First-principles data

With an independent-particle absorption spectrum (r²SCAN+U, shifted to HSE06's gap), we obtain for Cu2NiTiO4 (P2/m) (gap: HSE06, wavelength: 589, thickness: 500) a theoretical blueshift of the optical absorption onset from the electronic band gap of 0.12 eV, a real refractive index (589 nm) of 2.83 and a refractive-index anisotropy at 589 nm of 0.196.
With an independent-particle absorption spectrum (r²SCAN, shifted to HSE06's gap), we obtain for W8Mo3Te6S16 (#150) a theoretical blueshift of the optical absorption onset from the electronic band gap of 0.18 eV, a refractive-index anisotropy at 589 nm of 1.158 and a real refractive index (589 nm) of 4.28.
Calculations on CdTe (cadmium telluride) (#160) with an independent-particle absorption spectrum (r²SCAN, shifted to HSE06+D3's gap) yield a theoretical blueshift of the optical absorption onset from the electronic band gap of 0.05 eV.
Calculations on CsB3Se5 (#14) (gap: HSE06, wavelength: 589, thickness: 500) with an independent-particle absorption spectrum (r²SCAN, shifted to HSE06's gap) yield a theoretical blueshift of the optical absorption onset from the electronic band gap of 0.23 eV, a real refractive index (589 nm) of 2.40 and a refractive-index anisotropy at 589 nm of 0.067.
When Fe2O3 (R-3c) is measured, the refractive index is 3.042 (hematite, at 589 nm) and the size of the birefringence is 0.28 (hematite, at 589 nm, approximate). With r²SCAN+U, we obtain for hematite (ferric oxide) (gap: own, wavelength: 310, thickness: 200) a theoretical blueshift of the optical absorption onset from the electronic band gap of 0.04 eV, a theoretical Kane parameter Ep for the transition across the lowest direct bandgap of 0.05 eV, a real refractive index (310 nm) of 2.64 and a refractive-index anisotropy at 310 nm of 0.237.
With an independent-particle absorption spectrum (r²SCAN, shifted to HSE06's gap), we obtain for NaB3Se5 (#33) (gap: HSE06, wavelength: 589, thickness: 500) a theoretical blueshift of the optical absorption onset from the electronic band gap of 0.10 eV, a real refractive index (589 nm) of 2.40 and a refractive-index anisotropy at 589 nm of 0.249.
Calculations on CaGe5(P2Se6)3 (#7) (gap: HSE06, wavelength: 589, thickness: 500) with an independent-particle absorption spectrum (r²SCAN+rVV10, shifted to HSE06's gap) yield a theoretical blueshift of the optical absorption onset from the electronic band gap of 0.14 eV, a real refractive index (589 nm) of 3.29 and a refractive-index anisotropy at 589 nm of 0.179.
With an independent-particle absorption spectrum (r²SCAN, shifted to HSE06's gap), we obtain for Cu2CdGeO4 (P2/m) a theoretical blueshift of the optical absorption onset from the electronic band gap of 1.05 eV, a refractive-index anisotropy at 589 nm of 0.265 and a real refractive index (589 nm) of 2.28.
Calculations on YSiHBrF3 (#6) with an independent-particle absorption spectrum (r²SCAN, shifted to HSE06's gap) yield a theoretical blueshift of the optical absorption onset from the electronic band gap of 0.00 eV, a refractive-index anisotropy at 589 nm of 0.291 and a real refractive index (589 nm) of 1.80.
Calculations on TlInO2 (#166) with an independent-particle absorption spectrum (r²SCAN+rVV10, shifted to HSE06's gap) yield a theoretical blueshift of the optical absorption onset from the electronic band gap of 0.77 eV, a refractive-index anisotropy at 589 nm of 0.214 and a real refractive index (589 nm) of 3.01.
Calculations on BaGa4Te7 (#31) with an independent-particle absorption spectrum (r²SCAN+rVV10, shifted to HSE06's gap) yield a theoretical blueshift of the optical absorption onset from the electronic band gap of 0.29 eV.
Calculations on Tl2TaNbO6 (#146) with an independent-particle absorption spectrum (r²SCAN, shifted to HSE06's gap) yield a theoretical blueshift of the optical absorption onset from the electronic band gap of 0.92 eV, a refractive-index anisotropy at 589 nm of 0.034 and a real refractive index (589 nm) of 2.04.
With an independent-particle absorption spectrum (r²SCAN+rVV10, shifted to HSE06's gap), we obtain for Cd17Ge2Te17 (#25) (gap: HSE06, wavelength: 589, thickness: 500) a theoretical blueshift of the optical absorption onset from the electronic band gap of 0.18 eV, a real refractive index (589 nm) of 3.17 and a refractive-index anisotropy at 589 nm of 0.206.
Experiment gives TiO2 (Pbca) a refractive index of 2.7 (brookite) and a size of the birefringence of 0.117 (brookite, single crystal, at 589 nm). With an independent-particle absorption spectrum (r²SCAN, shifted to HSE06's gap), we obtain for brookite titanium dioxide (#61) (gap: HSE06, wavelength: 589, thickness: 500) a theoretical blueshift of the optical absorption onset from the electronic band gap of 0.23 eV, a real refractive index (589 nm) of 2.46 and a refractive-index anisotropy at 589 nm of 0.093.
With an independent-particle absorption spectrum (r²SCAN, shifted to HSE06's gap), we obtain for Rb4NaLu3Ta2O12 (#18) (gap: HSE06, wavelength: 589, thickness: 500) a theoretical blueshift of the optical absorption onset from the electronic band gap of 0.23 eV, a real refractive index (589 nm) of 1.84 and a refractive-index anisotropy at 589 nm of 0.073.
With an independent-particle absorption spectrum (r²SCAN, shifted to HSE06's gap), we obtain for Ag2MgO4 (#88) a theoretical blueshift of the optical absorption onset from the electronic band gap of 0.24 eV, a refractive-index anisotropy at 589 nm of 0.368 and a real refractive index (589 nm) of 3.18.